First-principles data

freestanding anatase (I41/amd) TiO2 (101) slab with 6 cation layers, (2×1) slab cell, clean, 2 Sc-for-Ti substitution and 1 V_O per 39 Å² surface unit cell, dopants in the surface cation plane by r2SCAN on r2SCAN+rVV10 geometries (remark: the same calculation in r2SCAN+rVV10 missed its lab check) → dopant segregation energy referenced to the mid-film site, negative when segregation is favored 0.008 eV per Sc